PET-OMAD-S (machine-learned potential) gives a neutral scandium antisite on the barium site (site 2 of 2) in Bi2ScBa3O9 in P-3m1, #164 (30-atom cell, μ_i = μ_i(pure element)) a formation energy E_f of 0.48 eV.
r2SCAN meta-GGA predicts that BiSnAuNi in P3m1, #156 has a cell length a of 4.234 Å, a lattice constant c of 5.420 Å, a mass per unit volume of 11.51 g/cm³, an average nearest-neighbor distance of 2.663 Å and a minimum nearest-neighbour distance of 2.628 Å.
SG4 predicts that the (11-20) surface of CsLaTe2 in R3m (4.7 Å film) has a theoretical band-gap energy of 2.33 eV.
BLYP gives ordered Hf0.125Zr0.875N in P-6m2, #187 a DOS within ~0.4 eV of E_F of 0.282 states/eV per atom.
r2SCAN meta-GGA gives Gd2S3-type Sc2O3 an E_f of -3.72 eV atom⁻¹. As measured, Sc2O3 (Ia-3) has a formation enthalpy of -1910.6 kJ/mol.
r2SCAN+rVV10+SOC predicts that a (010)-oriented β-GaAgO2 surface (t_film = 10.6 Å) has an electron affinity (EA) of 5.26 eV.
r2SCAN meta-GGA predicts that Sn3Pb2SrSe9 in C2, #5 (remark: doubtful: it includes the strain energy of another functional's geometry) has a mixing energy relative to PbSnSe3 and SrSnSe3 in the Amm2 structure of -1.560 meV per atom.
r2SCAN+D3(BJ)-ATM gives a substitutional palladium dopant in bcc V (1/32 substitution) a ΔE_sub of -0.92 eV.
DFT (PBEsol) gives Pb substituting for Na in NaAg2AlF6 in R-3 (1 in 4) a ΔE_sub of 2.97 eV.
r2SCAN+SOC predicts that La substituting for Ba in BaAu2O2 in Fddd (1 in 6) has a ΔE_sub of 0.33 eV.
LAK gives a neutral vacancy on the platinum sublattice (next to 8 Pt and 4 W) in AgPt6W in P4/mmm, #123 (32-atom supercell) a DOS within ~0.4 eV of E_F of 0.625 states/eV per atom.
r2SCAN+D3(BJ) predicts that a sheet of SbTeCl in P3m1, #156 (1-layer-thick film) has an average electron effective mass of 0.15 m_e.
rev-vdW-DF2 gives TaHf2S2Se4 in P3m1, #156 a DOS within ~0.4 eV of E_F of 0.280 states/eV per atom.
DFT (PBEsol) gives a (10-10)-oriented LaLi3As2 surface in P-3m1, #164 (t_film = 7.5 Å) a γ_surf of 1.17 J m-2.
r2SCAN meta-GGA gives the (100) surface of MgLaRhGe2 in I-4m2 (10.4 Å film) an average nearest-neighbor distance of 2.645 Å, a z_max − z_min of the slab's atomic positions of 8.769 Å and a minimum nearest-neighbour distance of 2.452 Å.
DFT (PBEsol) gives a (10-10) film of Ga3Co2RhZr3 (around 12 Å in thickness, indices relative to the ordered structure's axes, outermost Co exchanged for Fe) a theoretical band-gap energy of 0.00 eV.